a-SiO₂ slab with 4.1 surface OH per nm², MoF6 adsorbed on a full inhibitor layer of trimethoxy(propyl)silane (bound by Si(nPr)(OMe)3 + H* → SiC5H13O2* + CH4O; 2.8 per nm²), less one molecule per cell,, 1.45 nm² supercell / transition-state theory on rev-vdW-DF2//r2SCAN+rVV10 (remark: not checked against measurements; one patch of a glass that a learned potential made; the slab has a lower form; with estimated vibrations) / Arrhenius E_des for intact molecular desorption at 400 °C 0.30 eV / base-10 logarithm of the rate constant for desorption of the intact molecule in s⁻¹ at 250 °C 12.4 / base-10 logarithm of the rate constant for desorption of the intact molecule in s⁻¹ at 400 °C 13.1